crystal; symmetry; experiment; functional; ΔEf [eV atom⁻¹]
tetragonal CdCu2O4; I41/a, #88; -; r2SCANh; -0.82
tetragonal Ba9In4; I4/m, #87; -; r2SCAN+rVV10; -0.41
spinel nickel germanate; -; -; HSE06 hybrid DFT; -1.64
monoclinic GeS5Sc6; C2/m, #12; -; r2SCAN meta-GGA; -1.94
triclinic BaO12Sc2Se4; P-1, #2; -; r2SCAN meta-GGA; -2.00
trigonal GdLi3P2; P-3m1, #164; -; r2SCAN meta-GGA; -1.14
cubic Au2GaZr; Fm-3m, #225; -; r2SCAN meta-GGA; -0.47
cubic GdTl3; Pm-3m, #221; formation enthalpy = -35.22 kcal/mol (AuCu3 type, 298 K, DTA); r2SCAN meta-GGA; -0.30
Zr3TaZn8; R3m; -; r2SCAN meta-GGA; -0.29
NiAs-type nickel polonide; -; -; r2SCAN meta-GGA; 0.04
hexagonal tungsten dinitride; P6422, #181; -; HSEsol; -0.13
Ca2ScTaO6; P21/c; -; DFT (PBEsol); -3.30
rhombohedral CaCu3Se3; R-3, #148; -; r2SCAN meta-GGA; -0.75
tetragonal CeCoGe; P4/nmm, #129; -; r2SCAN meta-GGA; -0.58
rhombohedral ordered W0.875Mo0.125; R-3m, #166; -; r2SCAN meta-GGA; 0.00
monoclinic F32Ni3SnY8; C2/m, #12; -; r2SCAN+U; -3.82
monoclinic In15MoS8Se16; Cm, #8; -; r2SCAN+rVV10; -0.57
orthorhombic AlAs2K2Na; Ibam, #72; -; r2SCAN+rVV10; -0.73
monoclinic B4MoTa2Ti3; P2/m, #10; -; r2SCAN meta-GGA; -0.74
tetragonal CdIn2Rh4Ti; I4/mmm, #139; -; r2SCAN meta-GGA; -0.54
monoclinic Si4Ti3Zr2; P21/c, #14; -; r2SCAN meta-GGA; -0.96
Sm2In3Sn3; Pmmm; -; r2SCAN+rVV10; -0.58
monoclinic CdSb2Se4; C2/m, #12; -; r2SCAN meta-GGA; -0.41
rhombohedral O24P6Ti3W; R3, #146; -; r2SCAN meta-GGA; -2.65
Ta2N; P-3m1; Ta2N (phase not stated): formation enthalpy = -65 kcal/mol (298 K); r2SCAN meta-GGA; -0.91
monoclinic CoMn3P4; Pm, #6; -; r2SCAN meta-GGA; -0.55
hexagonal Ag5Mg; P-62m, #189; -; r2SCAN meta-GGA; -0.08
tetragonal Ca2H5Ni2; P4/mmm, #123; -; r2SCAN meta-GGA; -0.48
Sr2PdCu; P63/mmc; -; r2SCAN+rVV10; -0.31
orthorhombic Ir2Mn; Cmmm, #65; -; r2SCAN meta-GGA; -0.30
tetragonal BCl15Li2Zr6; I4/mmm, #139; -; r2SCAN+rVV10; -2.10
tetragonal O16S15SeZn32; I-4, #82; -; r2SCANh; -1.27